CaFe2PAs (I4mm, tetragonal), neutral V_P defect, 25-atom supercell, elemental reference states | PET-OMat-S (machine-learned potential) | formation energy 3.85 eV